DFT results

Crystal, Space group, Case, Functional, Remark, Result, experiment
SrAlO(BO₃), Pccn, electron carriers, r2SCAN with spin–orbit coupling, -, (PF/τ)_max (300 K) 3.0 ×10¹⁰ W/(m K² s); (PF/τ)_max (600 K) 8.4 ×10¹⁰ W/(m K² s); (PF/τ)_max (900 K) 15 ×10¹⁰ W/(m K² s), -
CrTiF₆, P-1, -, r2SCAN+U, -, u_rms(Cr) along a at 298 K 0.076 Å; u_rms(Cr) along b at 298 K 0.075 Å; Cr c-axis RMS displacement at 298 K 0.072 Å; u_rms(Ti) along a at 298 K 0.078 Å; u_rms(Ti) along b at 298 K 0.077 Å; Ti c-axis RMS displacement at 298 K 0.072 Å, -
Ag₂In₂Se₃S, C2, mobile holes (h⁺), HSE06 with spin–orbit coupling, -, 300 K Seebeck coefficient when doped to 1e+18 carriers per cubic centimeter 438 uV/K; 300 K Seebeck coefficient when doped to 1e+19 carriers per cubic centimeter 253 uV/K; 300 K Seebeck coefficient when doped to 1e+20 carriers per cubic centimeter 124 uV/K; 300 K Seebeck coefficient when doped to 1e+21 carriers per cubic centimeter 54 uV/K, -
Cu₂CdGeSe₂S₂, Fmm2, electron carriers, r2SCAN with spin–orbit coupling, "The undoped crystal's own electrons and holes change the coefficient by 10 μV/K or more up to 10¹⁸ per cm³ at 600 K and up to 10¹⁹ at 900 K, and the second set's often at heavier doping and lower temperature too. Those values hang on the gap, and on giving electrons and holes the same relaxation time. r2SCAN usually makes a gap too narrow. HSE06 gives these bands a gap of 1.19 eV", maximum S²σ/τ at 300 K for abs(S) ≥ 100 μV/K 1.2 ×10¹⁰ W/(m K² s); maximum S²σ/τ at 600 K for abs(S) ≥ 100 μV/K 3.5 ×10¹⁰ W/(m K² s); maximum S²σ/τ at 900 K for abs(S) ≥ 100 μV/K 18 ×10¹⁰ W/(m K² s), -
CoAsS, P2₁3, at T = 300 K, r2SCAN, -, median mean free path (MFP) of heat-conducting phonons 94 nm; median group speed of heat-conducting phonon modes 3.7 km s⁻¹; median τph (heat carriers) 24 ps, -
Zr₂TaC₂, C2/c, -, r2SCAN, -, u_rms(Zr) along a at 298 K 0.060 Å; u_rms(Zr) along b at 298 K 0.054 Å; Zr c-axis RMS displacement at 298 K 0.059 Å; u_rms(Ta) along a at 298 K 0.049 Å; u_rms(Ta) along b at 298 K 0.052 Å; Ta c-axis RMS displacement at 298 K 0.048 Å, -
BiScTe₃, R3m, at T = 600 K, r2SCAN+rVV10, -, median vg of heat-carrying phonons along the κ_max direction 1.1 km s⁻¹; median phonon scattering time for heat-carrying modes in the direction of best heat conduction 9.1 ps, -
B2 FeCo, -, -, r2SCAN, -, maximum phonon wavenumber 315 cm⁻¹; arithmetic mean of the phonon frequencies 234 cm⁻¹; equivalent Debye temperature for the first phonon frequency moment 449 K; largest phonon DOS gap 0 cm⁻¹; energy of zero-point lattice vibrations 43.5 meV/atom; constant-volume specific heat capacity at 298 K 0.390 kJ/(kg K), -
GaMoF₆, R-3, at T = 600 K, r2SCAN+U, -, 50% thermal conductivity accumulation frequency at 100 nm grain size 71 cm⁻¹; 90% thermal conductivity accumulation frequency at 100 nm grain size 203 cm⁻¹, -
HgO, P3221, -, r2SCAN and r2SCAN+rVV10, -, high-frequency dielectric constant ε∞ 5.72; lattice contribution to the permittivity ε_latt 5.30; refr. index 2.39; birefringence 0.256; below-gap reflectance 0.168; electronic part of the polarisability (αel) 4.68 Å³ per formula unit, "HgO (montroydite, Pnma): size of the birefringence = 0.28 (at 671 nm, greatest minus least index, Li light); HgO (phase not stated): refractive index = 2.37 (at 589 nm, lower of two listed values)"
Ca₃Al₃NbSi₂O₁₄, P321, at T = 300 K, r2SCAN, -, "lattice contribution to the thermal conductivity 1.8 W/m·K; κL (isotopically pure) 1.8 W/m·K; lattice thermal conductivity at a grain size of 100 nm 1.8 W/m·K; lattice thermal diffusivity 0.76 mm²/s; CV/V 2.40 MJ/(m³ K); anharmonic linewidth/frequency (heat-capacity-weighted, %) 3.9", -
Sr₂Ni₂ZrS₅, C2/m, at T = 300 K, r2SCAN, -, "lattice contribution to the thermal conductivity 1.9 W/m·K; κL (isotopically pure) 1.9 W/m·K; lattice thermal conductivity at a grain size of 100 nm 1.6 W/m·K; lattice thermal diffusivity 0.99 mm²/s; CV/V 1.92 MJ/(m³ K); anharmonic linewidth/frequency (heat-capacity-weighted, %) 2.8", -